Simulation summary

- fluorine at the Σ5 [001](310) symmetrical tilt grain boundary in fcc aluminum, substitutional solute on the Al site, 3.96 atoms nm⁻²: LAK + Landauer transport (remark: the same calculation in r2SCAN missed its lab check on pure metals' clean boundaries; the solute changed the boundary's structure; may not be converged) specific resistance added to the clean boundary's 0.477 fΩ m², specific resistance 0.828 fΩ m², mean electron reflection probability 53.9 %, Landauer conductance per area 0.6508 ×10¹⁵ S/m²
- α-cristobalite SiO2(101) with 4.9 single silanols per nm², band of the O-H stretch of weakly hydrogen-bonded OH bonded to Hf and Si (one mode per cell) at the reacting site after the step O-Hf(OMe)3* + H2S → O-Hf(OMe)2(SH)* + MeOH (earlier: Hf(OMe)4 monomer binds at O-H and loses OMe as MeOH), 1.6 nm² cell: DFT (PBEsol) (remark: not checked against measurements; the product may have lower forms; rough, from few k-points) infrared intensity (per cell, summed over both in-plane directions) 390 km/mol
- Ni2Al3 in P-3m1, interstitial B (B_i), competing low-energy geometry, B_Ni plus the kicked-out Ni in an off-lattice position, B coordination: 8 Al + 3 Ni, d(B–nearest ideal Ni site) = 0.23 Å: r2SCAN meta-GGA vibrational energy ħω of B in the fixed host (lowest of three modes) 34 meV, vibrational energy ħω of B in the fixed host (middle of three modes) 39 meV, vibrational energy ħω of B in the fixed host (highest of three modes) 41 meV
- Pt interstitial in a-Ta39Al14N47, largest interstitial voids as initial sites, relaxed, arithmetic mean over sites: r2SCAN meta-GGA (remark: not checked against measurements; a learned potential made the glass; an estimate, as the glass settled further at some sites) solution energy (against bulk Pt) -0.24 eV
- amorphous In-Ga-Zn oxide (In:Ga:Zn = 3:2:1), O atom (bonded to 2 In and 1 Ga; to 2 In and 2 Ga without the defect; 3.62 Å from the defect) at interstitial H (charge -1; as a hydroxyl; nearest metals Ga at 2.3 Å, In at 2.3 Å, In at 2.6 Å, In at 2.9 Å and Ga at 2.9 Å): r2SCAN meta-GGA (remark: such values missed their lab check; a learned potential made the glass; it may ionize in a larger cell; metals trap two of the electrons, and in HSE06 such forms are almost never as stable as charge +1) quadrupole coupling C_Q of ¹⁷O 2.58 MHz, field-gradient asymmetry η 0.30
- the reaction N2H4* → 2 NH2* on Ru(0001) precovered with 2.0 CH2CHCHCH2 per nm², 1.02 nm² cell: harmonic transition-state theory on r2SCAN+rVV10//rev-vdW-DF2 (remark: the same calculation in rev-vdW-DF2 missed its lab check on clean surfaces' barriers) log10 of the forward rate constant in s⁻¹ (200 °C) 8.8, log10 of the forward rate constant in s⁻¹ (300 °C) 9.6, log10 of the forward rate constant in s⁻¹ (400 °C) 10.1, log10 of the backward rate constant in s⁻¹ (300 °C, per site at unit coverages) -9.2
- transition state for N penetration into the Rh(100) surface, 6 N adatoms per cell (10.4 per nm²), the least tightly bound one between its lowest-energy adsorbed and absorbed (up to 2.15 Å deep) states, the rest staying on the surface: rev-vdW-DF2 height of N above the clean surface's top atoms 0.38 Å, distance from N to the nearest Rh 1.84 Å, distance from N to the nearest other N of the layer 2.79 Å, Bader charge of N -0.73 e
- GaF3(01-12) at its fivefold site, reaction Ga* + 3 F* + 2 N2H4(g) → Ga vacancy + GaF3(N2H4)2(g) at a top Ga atom (originally bonded to 5 F), 2.01 nm² surface cell: r2SCAN+rVV10 (remark: not checked against measurements) overall reaction energy per atom removed 1.80 eV
- cassiterite (tin dioxide), Cr on the Sn site (CrSn), charge -1, spin 3/2, about D2h symmetry, nucleus: O with 1 Cr at 2.02 Å and 2 Sn at 2.03 to 2.04 Å, 2.02 Å from the atom with the most spin, mean of 4 alike: PBEsol on HSE06 geometries (remark: not a gapped ground state in this method) isotropic ¹⁷O hyperfine coupling a 0.34 MHz, axial ¹⁷O hyperfine coupling b (A∥ = a + 2b) -1.30 MHz, quadrupole coupling eQVzz/h of ¹⁷O 5.97 MHz, net spin on the atom (in its Voronoi cell) 0.018 electrons
- C (carbon) in Fd-3m, H–vacancy defect pair (H_i–V_C), total spin moment of 0 μB in the +1 charge state and 1 μB in the 0 charge state: HISS (remark: may be a broken-symmetry spin state; such values missed their lab check) vertical emission energy if radiative (electron capture at charge +1) 5.32 eV, vertical photoionization energy (electron release from charge 0) 5.69 eV, vertical emission energy if radiative (hole capture at charge 0) 0.33 eV, vertical photoionization energy (hole release from charge +1) 0.70 eV
- the reaction SiH4* → SiH3* + H* on Ni-terminated δ-Ni2Si(100) (axes b < a < c) precovered with 2.9 CH2CHCH2 per nm², 1.05 nm² cell: harmonic transition-state theory on rev-vdW-DF2 (remark: this method missed its lab check on clean surfaces' barriers; the layer rearranges into a higher form than its reference, and a lower one may exist; no saddle was found on the path) log10 of the backward rate constant in s⁻¹ (300 °C, per site at unit coverages) 11.7, log10 of the reaction probability per collision from the gas (300 °C, if the layer doesn't block it) 0.0
- GaN (gallium nitride) in P6_3mc, Ga PKA, wz structure, 4 N nearest neighbours, 192 atoms at 0 K, kick direction [-0.52 1 -0.48 0.13], angular offset 41° from a neighbour bond, impact parameter 0.5 Å relative to the Ga atom 3.2 Å along the path, one simulation with 46.9 eV kinetic energy given to the PKA: r2SCAN meta-GGA (remark: not checked against measurements) potential energy over the perfect crystal's (at the trajectory's highest frame) 37.03 eV
- an extra Zn atom in amorphous MgSiO3, charge +1, Fermi level at mid-gap, mean over cells' lowest sites: PBEsol on r2SCAN geometries (remark: not checked against measurements; a learned potential made the glass) solution energy (against bulk Zn) 0.74 eV, solution energy (against a free Zn atom) -0.84 eV
- TiSi (titanium monosilicide) in Pnma, K replacing Ti: PBEsol on r2SCAN geometries (remark: not checked against measurements) solution energy (against bulk K and bulk Ti) 6.00 eV
- adsorbed NH2NH on the iridium (211) surface already bearing 1.6 methylcyclopentadienyl groups per square nanometer, surface cell area 1.82 nm²: optB88-vdW//rev-vdW-DF2 (remark: the same calculation in rev-vdW-DF2 missed its lab check on clean surfaces; the clean surface's cell may differ in width) change in adsorption energy from the clean surface (positive if weaker) 0.24 eV
- clean InAs(001)-(2×4)β2, reaction Ga(C2H5)3(g) → Ga(C2H5)2* + C2H5* (dissociative adsorption; Ga(C2H5)2 goes to the As atom and C2H5 to the In atom) at a threefold atom at the trench's edge and the dimer atom that it bears (bare In and bare As), 2.96 nm² surface cell: r2SCAN+rVV10 (remark: not checked against measurements) adsorption energy before reaction (negative if bound) -1.05 eV, reaction energy (from the separated reactants to the product) -1.40 eV
- a single H adatom on monolayer WS2: r2SCAN+rVV10 (remark: not checked against measurements) adsorption energy from the free atom (negative if bound) -0.458 eV
- amorphous Ir65Ti35, melt-quenched: DFT (PBEsol) (remark: a learned potential made the glass) shortest distance from Ti to the nearest Ti 2.63 Å, shortest distance from Ti to the nearest Ir 2.35 Å, shortest distance from Ir to the nearest Ir 2.47 Å
- transition state for diffusion of B into the Si-terminated MnP-type RhSi(011) surface, b < a < c convention, 1.3 B/nm², between the global surface minimum and the most stable site in the first 2.15 Å: rev-vdW-DF2 largest displacement of a host atom 0.64 Å, strain energy of the host lattice 1.37 eV
- reaction Al(dmap)I* → AlI* + dmap* on Al/Cu-terminated η2-CuAl(001) (axes b < c < a), dmap: 1-dimethylamino-2-propoxide: rev-vdW-DF2 (remark: DFT didn't follow the whole path) Al-O distance in the transition state (breaking bond) 3.11 Å, magnitude of the transition state's imaginary frequency (rigid slab) 37 cm-1, net Bader charge on the adsorbate in the transition state -1.27 e, zero-point correction to the forward barrier -0.03 eV
- gas-phase addition pathway from RuOF4 + HI to Ru(OH)F4I: ωB97M-V//ωB97X-D3(BJ) (remark: not checked against measurements; spin-contaminated) activation enthalpy at 298 K (from separated reactants, singlet path) 144.6 kJ/mol
- amorphous Ga-Zn oxide (Ga:Zn = 1:1), O atom (bonded to 2 Ga and 1 Zn; 3.62 Å from the defect) at interstitial H (charge -1; as H on metal; nearest metals Zn at 1.6 Å, Zn at 1.8 Å, Ga at 3.1 Å, Ga at 3.2 Å and Zn at 3.3 Å): LAK on r2SCAN geometries (remark: such values missed their lab check; a learned potential made the glass; usually not the lowest form at this charge) quadrupole coupling C_Q of ¹⁷O 4.75 MHz
- a-InZnO (In:Zn = 5:1), In atom (bonded to 5 O; 2.69 Å from the defect) at interstitial H (charge +1; as a hydroxyl; nearest metals In at 2.5 Å, In at 2.6 Å, In at 2.7 Å, In at 2.8 Å and Zn at 2.9 Å): r2SCAN meta-GGA (remark: such values missed their lab check, which had only other elements; a learned potential made the glass) quadrupole coupling C_Q of ¹¹⁵In -275 MHz, field-gradient asymmetry η 0.67
- bond scission in Mo(NH2)(PF3)2* to give Mo(PF3)2* and NH2* on a β-Mo2N(001) slab terminated by Mo and N atoms: harmonic transition-state theory on rev-vdW-DF2 (remark: this method missed its lab check on barriers) log10 of the forward rate constant in s⁻¹ (200 °C) 5.2, log10 of the forward rate constant in s⁻¹ (300 °C) 6.7, log10 of the forward rate constant in s⁻¹ (400 °C) 7.8, log10 of the backward rate constant in s⁻¹ (300 °C, per site at unit coverages) 8.2
- Fd-3m Si_(1−x)Ti_x with x = 0.781% (3.9×10²⁰ substitutional Ti atoms per cm³), regularly spaced neutral dopants, constrained to the pristine r2SCAN cell, no SO coupling: LAK on r2SCAN geometries (remark: not checked against measurements) number of free carriers per dopant in the host's bands 0.00
- NbP (niobium phosphide) in I4_1md, freestanding NW (wire axis ∥ [100], D = 1.21 nm), periodic Nb12P12 cell of 24 atoms, current parallel to the wire, at 300 K: r2SCAN meta-GGA (remark: not checked against measurements; magnetic here, unlike the bulk, perhaps spuriously; functionals differ widely on its moments; another spin state competes) ballistic conductance (Fermi level shifted by -0.2 eV) 4.82 G₀, ballistic conductance (Fermi level shifted by -0.1 eV) 5.22 G₀, ballistic conductance (Fermi level shifted by +0.1 eV) 5.52 G₀, ballistic conductance (Fermi level shifted by +0.2 eV) 5.79 G₀
- lone N ad-atom on W(211): RPBE (remark: the same calculation in r2SCAN+rVV10 missed its lab check on barriers) hopping diffusion barrier in the easiest direction 0.850 eV, hopping diffusion barrier in the second easiest direction 1.094 eV
- Ge dangling bond, two Ge and one Si backbonds, near the SiO2/Si0.25Ge0.75(001) interface with relaxed Si0.25Ge0.75, 0.5 Å into the Si0.25Ge0.75 from interface 2, total charge -1, reaction: Ge-H + H in a bond of the channel → bare Ge + H2: HISS (remark: one path at one site in one model; the bonds that change differ from those named; the same calculation in HSE06 missed its lab check) energy of the initial state relative to the neutral dangling bond alone, H2 in the gas and an electron at the conduction edge of Si0.25Ge0.75 -0.86 eV, energy of the transition state relative to the neutral dangling bond alone, H2 in the gas and an electron at the conduction edge of Si0.25Ge0.75 0.45 eV
- a-InZnO (In:Zn = 1:3), In atom (bonded to 5 O and 1 H; to 6 O without the defect; 2.20 Å from the defect) at an O vacancy holding one H (charge +1; as H on metal; the missing O was bonded to 1 In and 3 Zn; nearest metals Zn at 1.7 Å, Zn at 2.2 Å, In at 2.2 Å, Zn at 2.5 Å and Zn at 3.2 Å): HSE06 on r2SCAN geometries (remark: such values missed their lab check, which had only other elements; a learned potential made the glass; the sign means little, as η is near 1) quadrupole coupling C_Q of ¹¹⁵In 236 MHz
- gaseous WS, name: tungsten monosulfide: binary-encounter-Bethe (BEB) theory on G0W0 levels//ωB97X-D3(BJ) (remark: not checked against measurements; a ground state's spin is unsure) peak total electron-impact ionization cross section 11.1 Å², electron energy at the peak of the ionization cross section 55 eV
- Ni3Si (trinickel silicide) in Pm-3m, Al on the Si site (AlSi): optB86b-vdW on r2SCAN geometries (remark: not checked against measurements) solution energy (against bulk Al and bulk Si) 0.02 eV
- vacant O site in amorphous In–Zn oxide (In:Zn = 1:1), O environment 3In + 1Zn, 5-site mean, EF at the conduction band edge, with respect to ½O2: HSE06 hybrid DFT (remark: a learned potential made the glass; not checked against measurements) formation energy (charge +2) 2.27 eV